With r2SCAN molecular dynamics, we obtain for the recoil ejection of GeO from the surface of pristine Ge(100) in the p(2×2) buckled-dimer reconstruction after an uptake of 6.3 O atoms nm⁻² (kick along the outward normal to the group GeO as a whole with ligands that it shared with its neighbours, which has 1 Ge-O and 1 O-Ge bonds to the surface and whose Ge is outermost, 1.28 nm² cell at 0 K) (remark: not checked against measurements) a residual outward E$_{trans}$ of escaped GeO (est., E$_{recoil}$ = 7.037 eV) of 0.19 eV and a residual outward E$_{trans}$ of escaped GeO (est., E$_{recoil}$ = 8.354 eV) of 1.81 eV.